Calculated properties

revTPSS run on trigonal V5ZrCN5 (P3m1) finished: electronic density of states near the Fermi level (within about 0.4 eV) = 0.427 states/eV per atom
PBEsol run on tetragonal MoTiN2 (P4/mmm), same cell size and shape as TiNbN2 (remark: doubtful) finished: Fermi-surface average of v_F = 5.182 10⁵ m/s